Computed values

phenacite-type Ge₃N₄, (0001)-oriented surface, 6.2 Å film | DFT-LDA (remark: doubtful: it includes the strain energy of another functional's geometry) | surface energy γ 2.23 J/m2